- (NH₄)₂C₂O₄·H₂O [#18]: r2SCAN+rVV10 electrons per atom (filled shells, C 2p) 1.9, band centre from the valence band top (filled shells, C 2p) -6.09 eV, electrons per atom (filled shells, H 1s) 0.4, band centre from the valence band top (filled shells, H 1s) -7.17 eV, electrons per atom (filled shells, O 2p) 4.8, band centre from the valence band top (filled shells, O 2p) -3.12 eV